Calculated properties

When C_O in MgO [No. 225] (total spin moment of 1 μB in the +3 charge state and 2 μB in the +2 charge state, with a metastable structure in the +3 charge state) is calculated with hybrid DFT (HSE06) (remark: it has rearranged away from the named sites; one charge is never the lowest (negative U); such values missed their lab check), the Franck–Condon shift dFC in charge state +3, from the geometry of charge state +2 is 1.80 eV and the Franck–Condon shift dFC in charge state +2, from the geometry of charge state +3 is 2.48 eV.